Computed values

We ran Boltzmann equation in r²SCAN on high-temperature clinoenstatite (MgSiO3) (C2/c) and found that its off-diagonal share of the lattice thermal conductivity at 300 K from r2SCAN Boltzmann transport is 7.44 %, its ratio of κL in the most conductive direction to that in the least conductive at 300 K (Boltzmann transport, r²SCAN) is 1.93, its smallest principal value of the lattice thermal conductivity tensor at 300 K from the Boltzmann transport equation with r²SCAN is 6.26 W/m·K, its r2SCAN Boltzmann-equation mean phonon linewidth relative to frequency at 300 K is 1.50 % and its mean phonon thermal conductivity at 300 K calculated with the r2SCAN functional is 8.42 W/m·K. In the lab, MgSiO3 (enstatite, Pbca) shows a thermal conductivity of 4.34 W/(m K) (293 K).

When rhombohedral Mg4TeSe3 (R3m, #160) is calculated with Boltzmann equation in r²SCAN+rVV10, the off-diagonal share of the lattice thermal conductivity at 300 K from r2SCAN Boltzmann transport is 1.00 %, the ratio of κL in the most conductive direction to that in the least conductive at 300 K (Boltzmann transport, r²SCAN) is 1.63, the smallest principal value of the lattice thermal conductivity tensor at 300 K from the Boltzmann transport equation with r²SCAN is 8.36 W/m·K, the r2SCAN Boltzmann-equation mean phonon linewidth relative to frequency at 300 K is 0.80 % and the average lattice thermal conductivity at 300 K (r2SCAN+rVV10) is 11.8 W/m·K.

We ran Boltzmann equation in r²SCAN on β-yttrium(III) fluoride and found that its off-diagonal share of the lattice thermal conductivity at 300 K from r2SCAN Boltzmann transport is 12.42 %, its ratio of κL in the most conductive direction to that in the least conductive at 300 K (Boltzmann transport, r²SCAN) is 1.59, its smallest principal value of the lattice thermal conductivity tensor at 300 K from the Boltzmann transport equation with r²SCAN is 3.16 W/m·K, its r2SCAN Boltzmann-equation mean phonon linewidth relative to frequency at 300 K is 2.54 %, its orientation-averaged phonon thermal conductivity at 300 K from r²SCAN Boltzmann transport calculations is 4.37 W/m·K and its average lattice thermal conductivity at 300 K for a grain size of 20 nm (r2SCAN) is 2.73 W/m·K.

We ran Boltzmann equation in r²SCAN on monoclinic MgNiGe2O6 (C2/c, #15) and found that its off-diagonal share of the lattice thermal conductivity at 300 K from r2SCAN Boltzmann transport is 3.21 % and its r2SCAN Boltzmann-equation mean phonon linewidth relative to frequency at 300 K is 1.20 %.

When cubic MgBe3Te4 (P-43m, #215) is calculated with Boltzmann equation in r²SCAN, the off-diagonal share of the lattice thermal conductivity at 300 K from r2SCAN Boltzmann transport is 0.88 %, the ratio of κL in the most conductive direction to that in the least conductive at 300 K (Boltzmann transport, r²SCAN) is 1.00, the smallest principal value of the lattice thermal conductivity tensor at 300 K from the Boltzmann transport equation with r²SCAN is 19.55 W/m·K, the r2SCAN Boltzmann-equation mean phonon linewidth relative to frequency at 300 K is 0.80 % and the mean phonon thermal conductivity at 300 K calculated with the r2SCAN functional is 19.6 W/m·K.

When monoclinic SrAlTaO5 (C2/c, #15) is calculated with Boltzmann equation in r²SCAN, the off-diagonal share of the lattice thermal conductivity at 300 K from r2SCAN Boltzmann transport is 9.29 %, the ratio of κL in the most conductive direction to that in the least conductive at 300 K (Boltzmann transport, r²SCAN) is 1.89, the lattice thermal conductivity along the least conductive direction at 300 K (r2SCAN) is 3.13 W/m·K, the r2SCAN Boltzmann-equation mean phonon linewidth relative to frequency at 300 K is 2.29 % and the orientation-averaged phonon thermal conductivity at 300 K from r²SCAN Boltzmann transport calculations is 4.38 W/m·K.

We ran Boltzmann equation in r²SCAN on SrGaTaO5 (C2/c) and found that its off-diagonal share of the lattice thermal conductivity at 300 K from r2SCAN Boltzmann transport is 10.30 %, its lattice thermal conductivity anisotropy κ_max/κ_min at 300 K (r2SCAN) is 1.77, its lattice thermal conductivity along the least conductive direction at 300 K (r2SCAN) is 3.13 W/m·K, its mean relative phonon linewidth at 300 K (r2SCAN) is 2.6 % and its orientation-averaged phonon thermal conductivity at 300 K from r²SCAN Boltzmann transport calculations is 4.16 W/m·K.

We ran Boltzmann equation in r²SCAN+rVV10 on AgMg2AlTe4 (I-42m) and found that its off-diagonal share of the lattice thermal conductivity at 300 K from r2SCAN Boltzmann transport is 2.65 %, its ratio of κL in the most conductive direction to that in the least conductive at 300 K (Boltzmann transport, r²SCAN) is 1.00, its smallest principal value of the lattice thermal conductivity tensor at 300 K from the Boltzmann transport equation with r²SCAN is 2.72 W/m·K, its r2SCAN Boltzmann-equation mean phonon linewidth relative to frequency at 300 K is 1.49 % and its orientation-averaged phonon thermal conductivity at 300 K from r²SCAN Boltzmann transport calculations is 2.72 W/m·K.

We ran Boltzmann equation in r²SCAN on PbTi2O6 (C2/m) and found that its off-diagonal share of the lattice thermal conductivity at 300 K from r2SCAN Boltzmann transport is 8.79 %, its ratio of κL in the most conductive direction to that in the least conductive at 300 K (Boltzmann transport, r²SCAN) is 1.50, its lattice thermal conductivity along the least conductive direction at 300 K (r2SCAN) is 4.77 W/m·K, its r2SCAN Boltzmann-equation mean phonon linewidth relative to frequency at 300 K is 3.07 % and its orientation-averaged phonon thermal conductivity at 300 K from r²SCAN Boltzmann transport calculations is 5.71 W/m·K.

We ran Boltzmann equation in r²SCAN+rVV10 on hexagonal Ba3SbBO3 (P6_3/mmc, #194) and found that its off-diagonal share of the lattice thermal conductivity at 300 K from r2SCAN Boltzmann transport is 6.09 %, its ratio of κL in the most conductive direction to that in the least conductive at 300 K (Boltzmann transport, r²SCAN) is 1.15, its smallest principal value of the lattice thermal conductivity tensor at 300 K from the Boltzmann transport equation with r²SCAN is 1.89 W/m·K, its r2SCAN Boltzmann-equation mean phonon linewidth relative to frequency at 300 K is 2.95 % and its orientation-averaged phonon thermal conductivity at 300 K from r²SCAN Boltzmann transport calculations is 2.07 W/m·K.

When monoclinic Ba3P14 (P2_1/c, #14) is calculated with Boltzmann equation in r²SCAN, the off-diagonal share of the lattice thermal conductivity at 300 K from r2SCAN Boltzmann transport is 18.19 %, the ratio of κL in the most conductive direction to that in the least conductive at 300 K (Boltzmann transport, r²SCAN) is 1.43, the smallest principal value of the lattice thermal conductivity tensor at 300 K from the Boltzmann transport equation with r²SCAN is 0.60 W/m·K, the r2SCAN Boltzmann-equation mean phonon linewidth relative to frequency at 300 K is 2.65 % and the orientation-averaged phonon thermal conductivity at 300 K from r²SCAN Boltzmann transport calculations is 0.71 W/m·K.

We ran Boltzmann equation in r²SCAN on Y2GaTe (Cmcm) and found that its off-diagonal share of the lattice thermal conductivity at 300 K from r2SCAN Boltzmann transport is 1.95 % and its r2SCAN Boltzmann-equation mean phonon linewidth relative to frequency at 300 K is 0.73 %.

When Ga2SbP (I-42d) is calculated with Boltzmann equation in r²SCAN, the off-diagonal share of the lattice thermal conductivity at 300 K from r2SCAN Boltzmann transport is 0.50 %, the ratio of κL in the most conductive direction to that in the least conductive at 300 K (Boltzmann transport, r²SCAN) is 1.12, the smallest principal value of the lattice thermal conductivity tensor at 300 K from the Boltzmann transport equation with r²SCAN is 25.44 W/m·K, the r2SCAN Boltzmann-equation mean phonon linewidth relative to frequency at 300 K is 0.50 % and the mean phonon thermal conductivity at 300 K calculated with the r2SCAN functional is 27.5 W/m·K.

When Li3P (P63/mmc) is calculated with Boltzmann equation in r²SCAN+rVV10 (remark: relaxed again to a volume 11% larger than its try's), the off-diagonal share of the lattice thermal conductivity at 300 K from r2SCAN Boltzmann transport is 13.27 %, the ratio of κL in the most conductive direction to that in the least conductive at 300 K (Boltzmann transport, r²SCAN) is 1.07, the smallest principal value of the lattice thermal conductivity tensor at 300 K from the Boltzmann transport equation with r²SCAN is 3.51 W/m·K, the r2SCAN Boltzmann-equation mean phonon linewidth relative to frequency at 300 K is 5.63 % and the orientation-averaged phonon thermal conductivity at 300 K from r²SCAN Boltzmann transport calculations is 3.69 W/m·K.

We ran Boltzmann equation in r²SCAN on tetragonal Hf2TiO6 (P4_2/mnm, #136) and found that its off-diagonal share of the lattice thermal conductivity at 300 K from r2SCAN Boltzmann transport is 8.00 %, its ratio of κL in the most conductive direction to that in the least conductive at 300 K (Boltzmann transport, r²SCAN) is 1.16, its smallest principal value of the lattice thermal conductivity tensor at 300 K from the Boltzmann transport equation with r²SCAN is 7.11 W/m·K, its r2SCAN Boltzmann-equation mean phonon linewidth relative to frequency at 300 K is 3.20 % and its mean phonon thermal conductivity at 300 K calculated with the r2SCAN functional is 7.5 W/m·K.

When Ca2GeO4 (Pnma) is calculated with Boltzmann equation in r²SCAN, the off-diagonal share of the lattice thermal conductivity at 300 K from r2SCAN Boltzmann transport is 5.37 %, the ratio of κL in the most conductive direction to that in the least conductive at 300 K (Boltzmann transport, r²SCAN) is 1.58, the lattice thermal conductivity along the least conductive direction at 300 K (r2SCAN) is 5.09 W/m·K, the r2SCAN Boltzmann-equation mean phonon linewidth relative to frequency at 300 K is 1.56 % and the orientation-averaged phonon thermal conductivity at 300 K from r²SCAN Boltzmann transport calculations is 7.04 W/m·K. In the lab, Ca2GeO4 (cunyite, Pnma) shows a thermal conductivity of 0.03 W/(cm K) (298 K, Cr4+-doped laser crystal).